Simulation summary

formula, space group, system, functional, ionization potential [eV]
α-cristobalite GeO2, P41212, "(100) surface, 10.0 Å film", PBEsol, 8.3
Sr2SnS3(001) surface, #15, 7.9 Å thick film, HSE06, 4.0
Cu2ZnSiSSe3(010) surface, #8, 15.4 Å thick film, PBEsol, 5.3
Ag2AlBO4(100) surface, #82, 12.0 Å thick film, optPBE-vdW, 5.7